[transition-state theory on ωB97M-V//r²SCAN+rVV10] amorphous HfO2 surface with an OH density of 6.7 nm⁻², reaction O-H* + GaCl3 → O-GaCl2* + HCl, cell footprint 1.19 nm², gas pressure set to 10 Pa (remark: r2SCAN+rVV10 missed its lab check on sticking probabilities; a lower path may exist; an upper limit; includes a surface proton's move; one patch of a glass that a learned potential made; the products lie above the transition state; the saddle covers only an earlier part of the step; with estimated vibrations): Arrhenius activation energy at 250 °C, relative to the adsorbed state = 1.18 eV, log k (base 10, k in s⁻¹) for the surface reaction from the adsorbed state at 250 °C = 0.9
[transition-state theory on ωB97M-V//r²SCAN+rVV10] amorphous SiO2 after drying, with exposed, strained Si and a free OH coverage of 1.4 per nm², reaction Ru(EtCp)2 → RuC14H17* + H* (Ru(EtCp)2 = bis(ethylcyclopentadienyl)ruthenium) at a full inhibitor layer of aniline (bound by aniline → C6H6N* + H*; 1.4 per nm²), cell footprint 1.45 nm², gas pressure set to 10 Pa (remark: not checked against measurements; one patch of a glass that a learned potential made; the slab has a lower form; with estimated vibrations): Arrhenius activation energy at 250 °C, relative to the adsorbed state = 2.66 eV, log k (base 10, k in s⁻¹) for the surface reaction from the adsorbed state at 250 °C = -14.6, log10 of the back-reaction rate constant in s⁻¹ at 250 °C = 0.8, log10 of the forward rate per site in s⁻¹ at 250 °C, ignoring the reverse reaction = -19.3
[transition-state theory on optB88-vdW//r²SCAN+rVV10] bare Cu(111), reaction Mo(PhEt)2 → Mo(PhEt)* + PhEt* (Mo(PhEt)2 = bis(ethylbenzene)molybdenum), 1.48 nm² cell, gas at 10 Pa (remark: r2SCAN+rVV10 missed its lab check on sticking probabilities; crowded by its periodic images; the adsorbed molecule is an ion; the path was followed in a higher electronic state; the saddle covers only part of the step): Arrhenius activation energy at 250 °C, relative to the adsorbed state = 1.50 eV, log k (base 10, k in s⁻¹) for the surface reaction from the adsorbed state at 250 °C = -1.7
[transition-state theory on optB88-vdW//r²SCAN+rVV10] pristine W(110), reaction Hf(OiPr)4 → C12H27HfO4* + H* (by C-H scission; Hf(OiPr)4 = tetraisopropoxohafnium) at a full inhibitor layer of butanethiol (bound by BuSH → C4H9S* + ½ H2; 6.1 per nm²), cell footprint 1.48 nm², gas pressure set to 10 Pa (remark: not checked against measurements; from a constrained structure, not a true saddle; the inhibitors move aside, over an unknown barrier; with estimated vibrations): Arrhenius activation energy at 250 °C, relative to the adsorbed state = 4.65 eV, log k (base 10, k in s⁻¹) for the surface reaction from the adsorbed state at 250 °C = -35.1, log10 of the reaction probability at 250 °C = -46.3
[transition-state theory on optB88-vdW//r²SCAN+rVV10] bare TiN(100), reaction C5H13O2Si* + H2O → C5H14O3Si + H* at a full inhibitor layer of trimethoxy(propyl)silane (bound by Si(nPr)(OMe)3 → SiC5H13O2* + CH3O*; 1.7 per nm²), 1.78 nm² cell, gas at 10 Pa (remark: r2SCAN+rVV10 missed its lab check on layers' densities and losses; other bonds change too): Arrhenius activation energy at 250 °C, relative to the adsorbed state = 1.53 eV, log k (base 10, k in s⁻¹) for the surface reaction from the adsorbed state at 250 °C = -1.7, log10 of the reaction probability at 250 °C = -14.0
[transition-state theory on r²SCAN+rVV10] pristine Ru(0001), reaction Ru(tmm)(CO)3 → Ru(tmm)(CO)2* + CO* (Ru(tmm)(CO)3 = tricarbonyl(trimethylenemethane)ruthenium) at a full inhibitor layer of acetone (bound by acetone → C3H5O* + ½ H2; 4.4 per nm²), cell footprint 1.57 nm², gas pressure set to 10 Pa (remark: not checked against measurements; from a constrained structure, not a true saddle; the inhibitors move aside, over an unknown barrier; the top may be a constrained point on the way into the layer; with estimated vibrations): Arrhenius activation energy at 250 °C, relative to the adsorbed state = 0.38 eV, log10 of the prefactor of the reaction from the adsorbed state in s⁻¹ at 250 °C = 12.8, log k (base 10, k in s⁻¹) for the surface reaction from the adsorbed state at 250 °C = 9.2, log10 of the back-reaction rate constant in s⁻¹ at 250 °C = -6.3, log10 of the reaction probability at 250 °C = -2.5